Simulation summary

MgCN₂ (Pnma)
functional: HISS
calculated Eg (direct): 6.468 eV